amorphous InGaZnO4 of low density (5.53 g/cm³), O atom (bonded to 2 In, 1 Ga and 1 Zn; 2.57 Å from the defect) at an O vacancy holding one H (charge +1; as H on metal; the missing O was bonded to 2 In, 1 Ga and 1 Zn; nearest metals Ga at 1.8 Å, In at 2.2 Å, In at 2.6 Å, Zn at 3.6 Å and Zn at 3.7 Å) by HSE06 on r2SCAN geometries (remark: such values missed their lab check; a learned potential made the glass; includes a lasting rearrangement of the glass) => NQCC C_Q for ¹⁷O 3.61 MHz